Q: What does PBEsol give for MoPt2-type Pt₂W?
A: The rigidity modulus is 157 GPa and the Young's modulus E is 405 GPa.

Task: estimate the r2SCAN+rVV10 result for tetragonal Cu₂GeMgSe₄ (space group I4̄2m, #121).
Answer: rigidity modulus 24 GPa and Young's modulus E 65 GPa